DFT results

We ran DFT (LDA) on a neutral O interstitial in CdO in P42/mnm (32-atom cell, O-rich) (remark: doubtful: it includes the strain energy of another functional's geometry) and found that its formation energy is 0.49 eV.
We ran DFT (PBE) on a neutral Ge-site vacancy in orthorhombic TlGeI₃ in Cmcm (30-atom cell, from the pure elements) (remark: doubtful) and found that its formation energy is 1.33 eV.
When a neutral Ti-site vacancy in rhombohedral ordered Zr₀.₅Ti₀.₅C in R3̄m (28-atom cell, from the pure elements) is calculated with PET-OMAD-S (machine-learned potential), the formation energy is 9.35 eV.
We ran DFT (r2SCAN) on neutral antisite Zr on the Pb sublattice in orthorhombic PZT 50/50 in Pmm2 (30-atom cell, from the pure elements) (remark: doubtful: it includes the strain energy of another functional's geometry) and found that its formation energy is -2.28 eV.
When a neutral Ge-site vacancy (site 2 of 5) in rhombohedral ordered Sn₀.₁₂₅Ge₀.₆₂₅Si₀.₂₅ in R3m (32-atom cell, from the pure elements) is calculated with PET-OMat-S (machine-learned potential), the formation energy is 2.37 eV.
We ran DFT (PBEsol) on a neutral Ge-site vacancy in orthorhombic ordered PtGe₀.₅Si₀.₅ in Pmc2₁ (32-atom cell, from the pure elements) and found that its formation energy is 1.00 eV.
We ran DFT (LDA) on a neutral Sn interstitial in monoclinic HfSnS₂Se₂ in P2/m (24-atom cell, from the pure elements) (remark: doubtful: it includes the strain energy of another functional's geometry) and found that its formation energy is -0.67 eV.
We ran DFT (r2SCAN) on a neutral Ti-site vacancy (site 2 of 2) in monoclinic Ti₃WSi₈ in C2 (36-atom cell, from the pure elements) and found that its formation energy is 2.01 eV.
We ran DFT (r2SCAN) on a neutral C-site vacancy in rhombohedral Hf₂Zr₂CN₃ in R3̄m (32-atom cell, from the pure elements) (remark: doubtful) and found that its formation energy is 2.61 eV.
We ran DFT (PBE) on a neutral Ge-site vacancy (site 2 of 5) in trigonal ordered Ge₀.₆₂₅Si₀.₃₇₅ in P3m1 (32-atom cell, Si-rich) and found that its formation energy is 2.98 eV.
We ran DFT (PBEsol) on a neutral O-site vacancy (site 2 of 3) in orthorhombic silicon dioxide in Ima2 (36-atom cell, Si-rich) and found that its formation energy is 1.20 eV.
We ran DFT (PBEsol) on a neutral N-site vacancy (site 4 of 4) in monoclinic ordered Ge₁.₅Si₁.₅N₄ in C2 (28-atom cell, from the pure elements) (remark: doubtful) and found that its formation energy is 4.14 eV.
When neutral antisite Zn on the Se sublattice (site 3 of 3) in rhombohedral ordered ZnTe₀.₂₅Se₀.₇₅ in R3m (32-atom cell, from the pure elements) is calculated with MACE-MPA-0 (machine-learned potential), the formation energy is 3.24 eV.
We ran PBE+D3(BJ) on a neutral Se-site vacancy (site 2 of 4) in hexagonal TaW₃Se₈ in P6̄m2 (36-atom cell, from the pure elements) and found that its formation energy is 3.36 eV.
When a neutral Al interstitial in monoclinic In₅AlAs₆ in Cm (36-atom cell, from the pure elements) is calculated with DFT (PBE) (remark: doubtful: it includes the strain energy of another functional's geometry), the formation energy is 2.86 eV.
When neutral antisite S on the Se sublattice in rhombohedral ordered PbS₀.₅Se₀.₅ in R3̄m (28-atom cell, from the pure elements) is calculated with DFT (r2SCAN) (remark: doubtful: it includes the strain energy of another functional's geometry), the formation energy is 0.07 eV.
We ran r2SCAN+D4 on a neutral Ga-on-Se antisite (site 1 of 2) in γ-GaSe in R3m (52-atom cell, Se-rich) (remark: doubtful: it includes the strain energy of another functional's geometry) and found that its formation energy is 4.69 eV.
When a neutral Si vacancy (site 4 of 7) in GeSi7 in Pm (32-atom cell, Ge-rich) is calculated with DFT (PBEsol), the formation energy is 3.47 eV.
When neutral antisite Se on the S sublattice (site 6 of 7) in monoclinic W₂Mo₂S₇Se in Pm (24-atom cell, from the pure elements) is calculated with DFT (PBE) (remark: doubtful: it includes the strain energy of another functional's geometry), the formation energy is 0.61 eV.
We ran DFT (PBEsol) on a neutral O vacancy (site 1 of 4) in ZrTi3O8 in P2 (24-atom cell, from the pure elements) and found that its formation energy is 5.67 eV.
We ran MACE-MPA-0+D3(BJ) (machine-learned potential) on neutral antisite Al on the Sc sublattice (site 2 of 2) in monoclinic ordered Sc₀.₇₅Al₀.₂₅N in C2/m (32-atom cell, from the pure elements) and found that its formation energy is 2.00 eV.
We ran MS2 on a neutral Mg-on-Y antisite (next to 12 Y) in MgY in P-6m2 (24-atom cell, Mg-rich) (remark: doubtful: it includes the strain energy of another functional's geometry) and found that its formation energy is 0.03 eV.
We ran optB88-vdW on neutral antisite Se on the S sublattice in monoclinic HfSSe in P2₁/m (24-atom cell, from the pure elements) (remark: doubtful: it includes the strain energy of another functional's geometry) and found that its formation energy is 0.70 eV.
When neutral antisite Ti on the Si sublattice in trigonal TiSiC₂ in P3m1 (36-atom cell, from the pure elements) is calculated with DFT (LDA) (remark: doubtful: it includes the strain energy of another functional's geometry), the formation energy is -0.57 eV.